Simulation summary

- Sb single atom + V_S(top) in free-standing GaS monolayer: rev-vdW-DF2 on r²SCAN+rVV10 geometries (remark: not checked against measurements; may not be converged) activation energy for passing through the sheet from above, starting from the landing site 3.59 eV, bottom-to-top penetration barrier (E_b) from the as-landed adsorbed state 1.13 eV
- one Sb atom on free-standing monolayer 1H-MoS2 with a vacancy of one Mo and all its six S neighbours: r²SCAN+rVV10 (remark: not checked against measurements; the empty opening is metastable; the atom falls into the opening, which then holds it; leaving the opening costs more) cross-layer diffusion barrier starting at the landing site 0.00 eV
- one Sc atom on free-standing pristine monolayer 1T-PtS2: r²SCAN+rVV10 (remark: not checked against measurements; a trap on the path costs more to leave) cross-layer diffusion barrier starting at the landing site 0.69 eV
- single Na atom on free-standing ML 1H-MoS2 with an in-plane S divacancy, both vacancies in the top face at adjacent sites: r²SCAN+rVV10 (remark: not checked against measurements) activation energy for passing through the sheet from above, starting from the landing site 6.63 eV, bottom-to-top penetration barrier (E_b) from the as-landed adsorbed state 6.41 eV